[r2SCAN on r2SCAN+rVV10 geometries] bare (110)-oriented tantalum surface, surface Ta atom (bonded to 10 Ta, and to Ru of the adsorbate; level with the adsorbate-free surface's top heavy atom; one of 2 alike) beside the adsorbed product of the step RuCp2 → Ru(C5H5)* + C5H5*, coverage 0.81 per nm² (remark: the product may have lower forms): Q_Bader of Ta (ground state) = 0.21 e, QTAIM charge of Ta in the presence of the core hole, including the hole's charge = -0.55 e, CLS_max − CLS_min for Ta 4f7/2 over like atoms (initial state) = 0.05 eV